DFT results

compound & space group & system & functional & remark & result \\
\hline
F occupying the oxygen site in a-InGaZnO4 cooled from the melt at 3 K/ps & - & on the oxygen site formerly bound to zinc at 2.02 and 2.10 Å and to indium at 2.07 and 2.12 Å & DD-PBE0 & a learned potential made the glass; not checked against measurements; one site in one model; the ion has left its site, so it's more like an interstitial near a neutral vacancy & (1+/1-) CTL below the CBM -0.33 eV \\
otherwise hydrogen-terminated Si(110) surface & - & band of the bend of SiH bonded to three Si (6 modes per cell) at the reacting site before the step SiHCl3(g) → SiHCl2* + Cl* (at two bonded surface atoms (bare Si and bare Si)), cell covering 1.3 square nanometres & r2SCAN+rVV10 & - & lowest harmonic frequency in the band 612 1/cm; position of the band's highest-lying mode in the harmonic approximation 641 1/cm \\
the reaction SiF2* → SiF* + F* on Si-terminated NbSi2(10-12) & - & - & harmonic transition-state theory on RPBE//rev-vdW-DF2 & - & log10(k_1/s⁻¹), forward step, T = 200 °C 5.9; log10(k_1/s⁻¹), forward step, T = 300 °C 7.0; log10(k_1/s⁻¹), forward step, T = 400 °C 7.7; log10 k_b (s⁻¹ per site, unit coverages) at 300 °C 6.1; log10 of the reactive sticking coefficient at 300 °C 0.0 \\
the gas-phase dissociation SF5Br → SF5 + Br & - & - & ωB97M-V//ωB97X-D3(BJ) & not checked against measurements & bond dissociation energy at 0 K 1.82 eV \\
Rb & Im-3m & r2SCAN structure & r2SCAN + SOC & - & areal ballistic conductance for transport normal to the (001) plane 0.285 ×10¹⁵ S/m²; areal ballistic conductance for transport normal to the (110) plane 0.283 ×10¹⁵ S/m²; areal ballistic conductance for transport normal to the (111) plane 0.284 ×10¹⁵ S/m² \\
a free-standing (110) film of 2 cation layers cut from tetragonal (P42/nmc) ZrO2 & - & indexed on a 3.6 × 3.6 × 5.2 Å cell, in-plane lattice relaxed, with areas as cut, bare, held to its symmetry & r2SCAN+rVV10 & not checked against measurements; the film left that phase as it relaxed, and what it became depends on the search & layer-averaged cation Bader charge (cation layer 1 from the surface, mean of top and bottom) 2.60 e \\
AlCl3 adsorbed on single-layer MoSe2 without a substrate & - & adsorbed without dissociation, 0.66/nm² & r2SCAN+rVV10 & - & total Bader charge summed over the adsorbate atoms, net of nuclear charge -0.02 e; ΔE_vac on adsorption 0.64 eV \\
interstitial Ir in amorphous Ru46W28N26 & - & starting positions at the largest voids, after relaxation, mean over sites & RPBE on r2SCAN geometries & not checked against measurements; a learned potential made the glass & E_sol vs. bulk Ir 1.06 eV \\